Computed values

LDA run on YGaAl3N5 [Imm2] finished: atomic volume = 11.6 Å³/atom